First-principles data

ordered AlP₀.₆₂₅As₀.₃₇₅ in No. 6 by HSE06 => mean distance from As to its 4 nearest neighbours 2.442 Å
InAl5P2BiAs3 in P1 by PBEsol => mean distance from As to its 4 nearest neighbours 2.495 Å
AsBi₂O₁₀PPb₂ in No. 1 by HSE06 => mean distance from As to its 4 nearest neighbours 1.685 Å